Calculated properties

| compound | system | theory | mean Al bond length in the bulk-like region of a domain [Å] | mean Ca bond length in the bulk-like region of a domain [Å] | mean Hf bond length in the bulk-like region of a domain [Å] | Al mean bond length (domain wall) [Å] | Ca mean bond length (domain wall) [Å] | Hf mean bond length (domain wall) [Å] |
|---|---|---|---|---|---|---|---|---|
| 180° wall between polar domains on the (10-10) plane of wurtzite Al0.667Ca0.167Hf0.167N | IDB* (zigzag) domain wall, one random supercell of 216 sites, no configurational averaging | r²SCAN+rVV10 | 1.923 | 2.314 | 2.069 | 1.917 | 2.303 | 2.061 |